Q: What does r²SCAN give for a Ga dangling bond (backed by three N) with the Ga replaced by Ge, near the interface of SiO2 on the polar faces of GaN (SiO2/GaN interface 1, gallium-polar (0001) orientation of the GaN, 0.6 Å into the GaN) (remark: one site in one model; one charge is only metastable; the carrier is trapped on other atoms nearby; the same calculation in HSE06 missed its lab check)?
A: The 0/-1 CTL relative to the GaN VBM is 2.80 eV and the -1/-2 CTL relative to the GaN VBM is 3.43 eV.

Q: What does r²SCAN give for a dangling bond on an N atom bonded to two Si, near Si3N4/polar-GaN interfaces (a-Si3N4/GaN(000-1) N-face, interface 2, 4.6 Å into the a-Si3N4) (remark: one site in one model; the glass itself may hold the carrier; the same calculation in HSE06 missed its lab check)?
A: The 0/-1 CTL relative to the GaN VBM is 0.82 eV.

Q: What does HSE give for V_N defect in the interface region of HfO2 on GaN(0001) (HfO2/GaN interface 1, gallium-polar (0001) orientation of the GaN, 1.5 Å into the GaN) (remark: one site in one model; one charge is only metastable; the defect moves or rebonds away from this site; includes a wider rearrangement of the stack; this method missed its lab check)?
A: The +1/0 CTL relative to the GaN VBM is 4.71 eV and the +1/-1 CTL relative to the GaN VBM is 3.67 eV.

Task: estimate the TASK result for a V_N–H complex near the Al2O3/GaN(0001) interface (Al2O3/GaN interface 1, gallium-polar (0001) orientation of the GaN, 1.5 Å into the GaN) (remark: one site in one model; one charge is only metastable; the passivant doesn't stay bonded at the defect; includes a wider rearrangement of the stack; its depth differs with its charge; the same calculation in HSE06 missed its lab check).
Answer: +3/+2 CTL relative to the GaN VBM -0.12 eV

Task: estimate the HISS result for interstitial H near the interface of Al2SiO5 on GaN(0001) (2.4 Å into the GaN from interface 2, the N face, (000-1), of GaN against Al2SiO5, bonded to 1 Ga + 1 N at charge +1, bonded to 2 Ga at charge -1) (remark: one site in one model; a metastable level in HSE06; the same calculation in HSE06 missed its lab check).
Answer: 0/-1 CTL relative to the GaN VBM 2.22 eV

Task: estimate the HSE result for a V_N–H complex near the pseudomorphic Al0.25Ga0.75N/GaN(0001) interface (1.0 Å into the Al0.25Ga0.75N from interface 1, the Ga face, (0001), of GaN against Al0.25Ga0.75N) (remark: one site in one model; a metastable level; this method missed its lab check).
Answer: +1/0 CTL relative to the GaN VBM 2.13 eV

Task: estimate the HISS result for an Al vacancy near the pseudomorphic Al0.5Ga0.5N/GaN(0001) interface (d = 6.0 Å into Al0.5Ga0.5N from interface 2, (000-1) N-face of GaN abutting Al0.5Ga0.5N, NN: 4 N) (remark: one site in one model; a metastable level in HSE06; the defect moves or rebonds away from this site; a broken-symmetry spin state; the same calculation in HSE06 missed its lab check).
Answer: +2/+1 CTL relative to the GaN VBM 0.35 eV